Calculated properties

We ran r2SCAN+U on Na3Ca2WO6 [C2/m] and found that its rms displacement at 298 K (W, a) is 0.055 Å, its rms displacement at 298 K (W, b) is 0.057 Å, its rms displacement at 298 K (W, c) is 0.066 Å, its rms displacement at 298 K (O, a) is 0.076 Å, its rms displacement at 298 K (O, b) is 0.077 Å and its rms displacement at 298 K (O, c) is 0.080 Å. When Zn$_{2}$SnSiN$_{4}$ [I$\bar{4}$, no. 82] is calculated with r2SCAN, the rms displacement at 298 K (N, c) is 0.065 Å and the rms displacement at 298 K (N, perpendicular to c) is 0.065 Å. We ran r2SCAN on ZnBeGe2N4 [I-4] and found that its rms displacement at 298 K (Zn, c) is 0.067 Å, its rms displacement at 298 K (Zn, perpendicular to c) is 0.063 Å, its rms displacement at 298 K (Be, c) is 0.071 Å, its rms displacement at 298 K (Be, perpendicular to c) is 0.071 Å, its rms displacement at 298 K (Ge, c) is 0.052 Å and its rms displacement at 298 K (Ge, perpendicular to c) is 0.053 Å. We ran r2SCAN on Mn$_{2}$FeGe$_{5}$ [P$\bar{4}$n2, no. 118] and found that its rms displacement at 298 K (Mn, c) is 0.076 Å, its rms displacement at 298 K (Mn, perpendicular to c) is 0.067 Å, its rms displacement at 298 K (Fe, c) is 0.073 Å, its rms displacement at 298 K (Fe, perpendicular to c) is 0.069 Å, its rms displacement at 298 K (Ge, c) is 0.093 Å and its rms displacement at 298 K (Ge, perpendicular to c) is 0.085 Å. We ran r2SCAN+U on CuNiAuO$_{4}$ [Imma, no. 74] and found that its rms displacement at 298 K (Cu, a) is 0.094 Å, its rms displacement at 298 K (Cu, b) is 0.089 Å, its rms displacement at 298 K (Cu, c) is 0.087 Å, its rms displacement at 298 K (Ni, a) is 0.071 Å, its rms displacement at 298 K (Ni, b) is 0.071 Å and its rms displacement at 298 K (Ni, c) is 0.073 Å. When Y2IrO6 [P21/c] is calculated with r2SCAN, the rms displacement at 298 K (O, a) is 0.088 Å, the rms displacement at 298 K (O, b) is 0.086 Å and the rms displacement at 298 K (O, c) is 0.092 Å. When K$_{2}$Sm$_{2}$IrO$_{7}$ [R$\bar{3}$c, no. 167] is calculated with r2SCAN, the rms displacement at 298 K (K, c) is 0.085 Å, the rms displacement at 298 K (K, perpendicular to c) is 0.124 Å, the rms displacement at 298 K (Sm, c) is 0.072 Å, the rms displacement at 298 K (Sm, perpendicular to c) is 0.078 Å, the rms displacement at 298 K (Ir, c) is 0.073 Å and the rms displacement at 298 K (Ir, perpendicular to c) is 0.061 Å. We ran r2SCAN+U on orthoferrite SmFeO$_{3}$ [Pnma, no. 62] and found that its rms displacement at 298 K (Sm, a) is 0.065 Å, its rms displacement at 298 K (Sm, b) is 0.068 Å, its rms displacement at 298 K (Sm, c) is 0.070 Å, its rms displacement at 298 K (Fe, a) is 0.063 Å, its rms displacement at 298 K (Fe, b) is 0.061 Å and its rms displacement at 298 K (Fe, c) is 0.063 Å. When Ba$_{3}$Sr$_{9}$Al$_{4}$O$_{16}$F$_{4}$ [P422, no. 89] is calculated with r2SCAN, the rms displacement at 298 K (O, c) is 0.083 Å, the rms displacement at 298 K (O, perpendicular to c) is 0.099 Å, the rms displacement at 298 K (F, c) is 0.110 Å and the rms displacement at 298 K (F, perpendicular to c) is 0.088 Å. We ran r2SCAN+rVV10 on RbSm$_{2}$Ag$_{3}$Se$_{5}$ [Cmcm, no. 63] and found that its rms displacement at 298 K (Sm, a) is 0.094 Å, its rms displacement at 298 K (Sm, b) is 0.107 Å, its rms displacement at 298 K (Sm, c) is 0.092 Å, its rms displacement at 298 K (Se, a) is 0.103 Å, its rms displacement at 298 K (Se, b) is 0.103 Å and its rms displacement at 298 K (Se, c) is 0.101 Å. When 2H-MoS2 [P63/mmc] is calculated with r2SCAN+rVV10, the rms displacement at 298 K (Mo, c) is 0.076 Å, the rms displacement at 298 K (Mo, perpendicular to c) is 0.057 Å, the rms displacement at 298 K (S, c) is 0.080 Å and the rms displacement at 298 K (S, perpendicular to c) is 0.072 Å. We ran r2SCAN on Na$_{2}$LiAlF$_{6}$ [P2$_{1}$/c, no. 14] and found that its rms displacement at 298 K (Na, a) is 0.119 Å, its rms displacement at 298 K (Na, b) is 0.120 Å, its rms displacement at 298 K (Na, c) is 0.124 Å, its rms displacement at 298 K (Li, a) is 0.122 Å, its rms displacement at 298 K (Li, b) is 0.122 Å and its rms displacement at 298 K (Li, c) is 0.117 Å.